Simulation summary

crystal & system & method & Hirshfeld magnetic moment of Sc [μ_B] & closest Sc–Se distance [Å] & closest Sc–Mo distance [Å] \\
\hline
one Sc atom on suspended single-layer 1H-MoSe₂ with a vacancy cluster of one Mo plus three nearest-neighbour Se atoms, cut from the top face & binding site reached from above the sheet & r²SCAN+rVV10 & 0.15 & 2.58 & 2.82 \\